Formula & Space group & Case & Theory & Work function φ [eV] & expt. \\
\hline
L12 lanthanum tristannide (111) surface & - & 10.9-Å-thick slab & PBEsol & 3.66 & - \\
α-zirconium (10-10) surface & - & 11.0-Å-thick slab & PBEsol & 3.89 & Zr (P63/mmc): work function = 4 eV (approximate mid-value of reported values) \\
CoNiSi4 & R-3m & (11-20) surface, 5.7 Å film & LDA & 5.13 & - \\
TiAl4 & - & (001) film, about 10 Å thick ({310} on the underlying cubic axes), with Ga for the outermost Al & PBE & 4.04 & - \\